First-principles data

| Formula | Space group | Case | Method | Remark | Result |
|---|---|---|---|---|---|
| amorphous InZnO_x (In/Zn = 5/1) | - | In atom (bonded to 6 O at 2.07 to 2.34 Å), no defects, quench #1 | r2SCAN | such values missed their lab check, which had only other elements; a learned potential made the glass | quadrupole coupling C_Q of ¹¹⁵In 236 MHz; field-gradient asymmetry η 0.76 |
| α-quartz silica | #154 | (H_i–As_Si) defect complex, most stable configuration of each charge state | r2SCAN | the pair may not be bound; not checked against measurements | transition level above valence band (0/-2) 5.96 eV; pressure coefficient of the transition level's height above the valence band (0/-2) 9 meV/GPa; pressure coefficient of the transition level's depth below the conduction band (0/-2) 84 meV/GPa |
| bare Cu(111) | - | reaction AlMe2(OiPr) → C5H12AlO* + H* (by C-H scission; AlMe2(OiPr) = isopropoxodimethylaluminium) at a full inhibitor layer of butanethiol (bound by BuSH → C4H9S* + ½ H2; 6.1 per nm²), less one molecule per cell,, 1.48 nm² cell, gas at 10 Pa | transition-state theory on r²SCAN+rVV10 | not checked against measurements; an unconfirmed saddle; assumes that the H is carried off; the inhibitors move aside, over an unknown barrier; with estimated vibrations | log10 of the net rate per site in s⁻¹, ignoring competing reactions (150 °C) -7.2; log10 of the net rate per site in s⁻¹, ignoring competing reactions (250 °C) -6.1; log10 of the net rate per site in s⁻¹, ignoring competing reactions (350 °C) -5.3 |
| interstitial H in amorphous InGaZnO4 | - | 168-atom sample no. 2 | r²SCAN + transition-state theory | a learned potential made the glass; the activation energy is too high, to judge by measurements | activation energy of the defect's diffusivity (charge +1, 100 to 400 °C) 1.12 eV; log10 of the diffusivity's Arrhenius prefactor in cm²/s (charge +1, 100 to 400 °C) -2.0 |
| Co_3 cluster on Si(110):H with each top-layer Si atom bonded to one H | - | lowest energy found, reactions with the surface allowed | r²SCAN+rVV10 | it reacts with the surface, and a lower structure may well be missing | shortest Co-Co distance within the cluster 2.57 Å; shortest distance to a surface H atom 1.61 Å; net Hirshfeld spin moment on the cluster 2.8 μB; adhesion energy against the free cluster frozen in this shape (positive if bound) 7.59 eV |
| gas-phase dissociative ionization e⁻ + GaMe2(OH2) → GaMe(OH2)⁺ + CH3 + 2 e⁻ | - | - | PBE0-D3(BJ)//ωB97X-D3(BJ) | not checked against measurements | thermochemical threshold energy at 0 K 8.40 eV |
| shorted SrRuO3(001)/PbTiO3(001)/SrRuO3(001) MFM stack (tetragonal P4mm ferroelectric, SrO electrode termination) | - | 17 cation planes thick, ending in TiO2, cubic perovskite SrRuO3 strained to fit the film, abrupt single-domain model, with Zr in place of all the outermost cations at its top interface, polarized away from the top interface | r²SCAN+rVV10 | the same calculation in HSE06 missed its lab check; sensitive to spin; carriers spilled into the film in r2SCAN+rVV10, so barriers and fields reflect a pinned band edge, not the interface | electron barrier (interface that the polarization points away from) 0.99 eV; electron barrier (interface that the polarization points toward) -0.36 eV; hole barrier (interface that the polarization points away from) 0.99 eV; hole barrier (interface that the polarization points toward) 2.34 eV |
| the gas-phase silylation Co(CH2CHCH2)(CO)3 + Si2H6 → Co(SiH3)(CO)3 + SiH3CH2CHCH2 | - | - | ωB97X-D3(BJ) | - | reaction entropy at 298 K and 1 bar 47.1 J/(mol K); zero-point contribution to the reaction enthalpy -1.6 kJ/mol |
| I⁻ formation from gaseous RuI2 by electron-induced ion-pair dissociation, leaving RuI⁺ | - | - | r²SCAN-D4//ωB97X-D3(BJ) | not checked against measurements | thermochemical threshold energy at 0 K 7.65 eV |
| the gas-phase dissociative electron attachment e⁻ + SiF2(OMe) → SiF(OMe)⁻ + F | - | - | B2GP-PLYP-D3(BJ)//ωB97X-D3(BJ) | not checked against measurements | thermochemical threshold energy at 0 K 4.56 eV |
| bilayer of WSSe (Se-W-S from the bottom) on WSe2 sliding from AbA BcB to AbA CaC stacking | - | sites labeled bottom to top, uppercase for anions and lowercase for cations, strained to the same lattice parameter | LDA | not checked against measurements; the LDA lacks long-range dispersion | interlayer binding energy (in AbA CaC stacking) 12.28 meV/Å² |
| gaseous W(OEt)5 | - | - | PBE0-D3(BJ) | - | shortest W-O distance (centre to ligand) 1.855 Å; longest W-O distance (centre to ligand) 1.938 Å; intrinsic atomic orbital charge on the central W 1.81 e; Bader charge on the central W 2.80 e |